First-principles data

Compound & Space group & Method & Bulk modulus [GPa] \\
\hline
Ga2Ir3Sr & P6/mmm, no. 191 & PET-OMAD-S (machine-learned potential) & 164 \\